Q: What does DFT-r2SCAN give for a single He atom inserted into amorphous WN (in one cell, at the most stable site, with nearby atoms N 2.33, N 2.38, N 2.39, N 2.41, N 2.42, N 2.42, N 2.48, W 2.69, W 2.87, W 2.89, W 2.94, W 2.96, W 3.21, W 3.22 Å away) (remark: a learned potential made the glass)?
A: The Bader charge of He is -0.05 e, the rough partial volume of He is 5.0 Å³ and the largest displacement of a host atom (one of N) is 1.13 Å.

Q: What does DFT-r2SCAN give for He interstitial migration in IrO2 in #136 (at the highest-energy saddle point for 3D diffusion, He coordinated by 4 O and 3 Ir)?
A: The Bader charge of He is -0.05 e and the Bader volume of He is 3.4 Å³.

Q: What does DFT-r2SCAN give for the bound He–vacancy pair, with the vacancy on the Ta site, in TaN in #189 (lowest-energy Ta site, He coordinated by 6 N and 2 Ta)?
A: The Bader charge of He is -0.06 e and the Bader volume of He is 5.2 Å³.

Task: estimate the r2SCAN+rVV10 result for one He atom in amorphous Ta3N5 (at one cell's lowest site, centred 2.37 Å from the nearest atom of the undisturbed glass, closest contact He to N 2.45 Å, at rest) (remark: a learned potential made the glass).
Answer: Bader charge of He -0.03 e, largest displacement of an atom of the glass 0.09 Å and strain energy of the glass 0.02 eV

Task: estimate the DFT-r2SCAN result for He in an interstitial position in NiAl in #221 (other low-energy He position, 2 Ni + 4 Al coordination, distance to nearest ideal Ni site 1.43 Å).
Answer: Bader charge of He -0.20 e and Bader volume of He 4.1 Å³